HSE predicts that Mo_{Al} in wurtzite aluminium nitride in P63mc (charge -1, spin 2, about C1 symmetry, nucleus: Al with 4 N at 1.82 to 1.91 Å, 3.11 Å from the atom with the most spin) has a quadrupole coupling constant C_Q(²⁷Al) of -5.01 MHz, an asymmetry of the EFG tensor of 0.22, a Voronoi spin population of the atom of 0.050 electrons, a site-projected net spin of s character (PAW sphere) of 0.003 electrons, an integrated p spin density inside the atomic PAW sphere of 0.007 electrons and a d contribution to the site's PAW-sphere spin magnetisation of 0.008 electrons.

HSE gives vanadium (V, which isn't a vacancy) on Al's site in α-Al2O3 in R-3c (charge 0, spin 1, about C3 symmetry, nucleus: Al with 6 O at 1.85 to 1.97 Å, 2.81 Å from the atom with the most spin, mean of 3 alike) a quadrupole coupling constant C_Q(²⁷Al) of 1.71 MHz, an asymmetry of the EFG tensor of 0.67, a Voronoi spin population of the atom of 0.002 electrons and a site-projected net spin of s character (PAW sphere) of 0.001 electrons.